DFT results

DFT-LDA run on tin diselenide (SnSe₂), ultrathin sheet finished: electron affinity = 5.5 eV
GGA-PBE run on HfSn₃Se₆S₂, ultrathin sheet finished: electron affinity = 5.6 eV
DFT-LDA run on Bi₂Se₂Te, ultrathin sheet, both in-plane lattice constants changed by -1.6% finished: electron affinity = 4.8 eV
optB88-vdW run on Sn₃PbS₂Se₂, ultrathin sheet, both in-plane lattice constants changed by -1.5% (remark: doubtful) finished: electron affinity = 3.3 eV
MS2 run on antimony sulfide (Sb₂S₃), ultrathin sheet, uniaxial Δa/a_0 = +4.8%, with a the shortest lattice vector finished: electron affinity = 5.4 eV
GGA-PBE run on ScSbTe₃, ultrathin sheet finished: electron affinity = 4.3 eV
DFT-LDA run on gallium triiodide (GaI₃), ultrathin sheet, at the lattice parameters of InI₃ finished: electron affinity = 4.9 eV
rev-vdW-DF2 run on Hf2TiS6, sheet, +1.5% biaxial strain in its plane finished: electron affinity = 5.7 eV
GGA-PBEsol run on GeS, sheet finished: electron affinity = 3.3 eV
HSE06@PBE run on HfZrSe4, sheet, +3% biaxial strain in its plane finished: electron affinity = 4.6 eV
HSE06@PBE run on In2GaSe3, sheet, +1% uniaxial strain along a shortest lattice vector finished: electron affinity = 3.9 eV
PW91 run on InGaSe₂, ultrathin sheet finished: electron affinity = 4.4 eV
GGA-PBE run on SnGeS2Se2, sheet finished: electron affinity = 5.6 eV
GGA-PBEsol run on GeBiSbTe4, sheet (remark: doubtful) finished: electron affinity = 4.8 eV
HSEsol run on InGaS₂, ultrathin sheet, at the lattice parameters of InGaSe₂ (remark: doubtful) finished: electron affinity = 4.7 eV
GGA-PBE run on WMoSeS₂Te, ultrathin sheet, uniaxial Δa/a_0 = +0.8%, with a the shortest lattice vector (remark: doubtful) finished: electron affinity = 4.4 eV